InSbTe3 in Cmc2_1 was studied in r2SCAN+D3(BJ), where its volume per atom equals 32.6 Å³/atom. Mg6SSe2Te3 in Pm (biaxial ε_∥ = +1.2%, (100) plane) was studied in PET-OMAD-S (machine-learned potential), where its volume per atom equals 29.1 Å³/atom. Within LDA, CsCuTe in P2_1/m is found to have a volume per atom of 38.5 Å³/atom. Zr10AgAu in C2/m was studied in HSE06, where its volume per atom equals 22.0 Å³/atom. Within PBEsol, MgCdO2 in R-3m is found to have a volume per atom of 11.1 Å³/atom. PbB2SnO6 in R-3 (+3% uniaxial strain along [0001]) was studied in PBEsol, where its volume per atom equals 12.3 Å³/atom. Within PBEsol, YAsTe in P4/nmm is found to have a volume per atom of 24.1 Å³/atom. La2RhAu in Amm2 was studied in PBEsol, where its volume per atom equals 24.6 Å³/atom. Within PET-OMat-S (machine-learned potential), Ti5Nb in P6/mmm is found to have a volume per atom of 17.4 Å³/atom. Li2CdSnTe4 in I-42m was studied in MACE-MPA-0 (machine-learned potential), where its volume per atom equals 33.6 Å³/atom. Within PBEsol, Si6GeCSn4 in C2 is found to have a volume per atom of 22.5 Å³/atom. Within SevenNet-l3i5 (machine-learned potential), Rb2MnPbS4 in I-42m (remark: not the ground state; doubtful: this method may have relaxed the cell to another structure than the given one) is found to have a volume per atom of 28.9 Å³/atom. AlGa3N2As2 in P3m1 was studied in PBEsol, where its volume per atom equals 16.6 Å³/atom. SrMgZn in P4/nmm was studied in HISS, where its volume per atom equals 29.0 Å³/atom. ZrAl2Si in I4/mmm was studied in HISS+SOC, where its volume per atom equals 16.5 Å³/atom. Within HISS, YbNi4Cd in F-43m (-2% biaxial strain in the (111) plane) is found to have a volume per atom of 13.8 Å³/atom.